Computed values

Crystal & Space group & Case & Functional & Remark & Result \\
\hline
CdZnTe$_2$ & P3m1, No. 156 & -1% equibiaxial strain in (0001) & bond-order (force field) & - & E$_{strained}$ − E$_{unstrained}$ 1.049 meV per atom; mean in-plane normal stress in the tension-positive convention -0.649 GPa \\
In$_2$GaAsSb$_2$ & Pmn2$_1$, No. 31 & +2.4% strain along the [100] axis, no transverse cell relaxation & PET-OMat-S (machine-learned potential) & - & E$_{strained}$ − E$_{unstrained}$ 4.287 meV per atom; axial stress under uniaxial loading (tensile positive) 1.752 GPa \\
Li$_2$CdZnP$_2$ & R3m, No. 160 & +1% equibiaxial strain in (0001) & PET-OMAD-S (machine-learned potential) & - & E$_{strained}$ − E$_{unstrained}$ 1.427 meV per atom; mean in-plane normal stress in the tension-positive convention 1.329 GPa \\
WSSe & - & isolated sheet, isotropic in-plane strain of +0.75% & Stillinger-Weber (force field) & - & E$_{strained}$ − E$_{unstrained}$ 1.585 meV per atom; average in-plane stress (tensile positive) 1.110 N/m \\
InAl$_3$O$_6$ & Cm, No. 8 & +2.4% equibiaxial strain in (010) & DFT (PBEsol) & - & E$_{strained}$ − E$_{unstrained}$ 12.61 meV per atom; mean in-plane normal stress in the tension-positive convention 7.934 GPa \\
InGaAlAs$_3$ & P3m1, No. 156 & [11$\bar{2}$0] axis strained uniaxially by -0.75% & GFN1-xTB (tight binding) & - & E$_{strained}$ − E$_{unstrained}$ 0.263 meV per atom; axial stress under uniaxial loading (tensile positive) -0.457 GPa \\
AlBNP & P-6m2 & -0.75% biaxial strain in the (0001) plane & PBE+D3 & - & E$_{strained}$ − E$_{unstrained}$ 3.017 meV per atom; mean in-plane normal stress in the tension-positive convention -4.434 GPa \\
Mg3PdCu8 & P-4m2 & +4.5% shear strain between [100] and [001] & DFT (PBEsol) & doubtful & E$_{strained}$ − E$_{unstrained}$ 5.064 meV per atom \\
wurtzite AlSb & P6$_3$mc, No. 186 & (0001) biaxial strain, ε$_∥$ = +1.5%, ε$_⊥$ = 0 & MACE-MPA-0+D3(BJ) (machine-learned potential) & - & E$_{strained}$ − E$_{unstrained}$ 5.473 meV per atom; mean in-plane normal stress in the tension-positive convention 1.941 GPa \\
TiFeCoPt & P4mm, No. 99 & [110] axis strained uniaxially by +1% & PET-OMat-S (machine-learned potential) & - & E$_{strained}$ − E$_{unstrained}$ 0.813 meV per atom; axial stress under uniaxial loading (tensile positive) 2.018 GPa \\
SrPbTi$_2$O$_6$ & P4/mmm, No. 123 & -1.2% equibiaxial strain in (001) & PET-OMAD-S (machine-learned potential) & - & E$_{strained}$ − E$_{unstrained}$ 3.838 meV per atom; mean in-plane normal stress in the tension-positive convention -4.411 GPa \\
InB2P3 & R3 & +2% biaxial strain in the (11-20) plane, other dimensions held & MACE-MPA-0+D3(BJ) (machine-learned potential) & - & E$_{strained}$ − E$_{unstrained}$ 8.520 meV per atom; mean in-plane normal stress in the tension-positive convention 3.967 GPa \\
Pb$_2$SiGe$_3$ & P3m1, No. 156 & +3% equibiaxial strain in (0001) & DFT (PBE) & doubtful & E$_{strained}$ − E$_{unstrained}$ 11.94 meV per atom \\
Ta$_3$W$_2$Ru$_5$ & P2/m, No. 10 & +2% equibiaxial strain in (001) & MACE-MPA-0 (machine-learned potential) & - & E$_{strained}$ − E$_{unstrained}$ 16.60 meV per atom; mean in-plane normal stress in the tension-positive convention 8.146 GPa \\
TiSi & Cmmm, No. 65 & [001] axis strained uniaxially by -3.6% & DFT (PBE) & doubtful & E$_{strained}$ − E$_{unstrained}$ 9.937 meV per atom \\
Cd$_4$Te$_3$Se & P$\bar{4}$3m, No. 215 & (111) biaxial strain, ε$_∥$ = +3%, ε$_⊥$ = 0 & Stillinger-Weber (force field) & - & E$_{strained}$ − E$_{unstrained}$ 18.59 meV per atom; mean in-plane normal stress in the tension-positive convention 2.908 GPa \\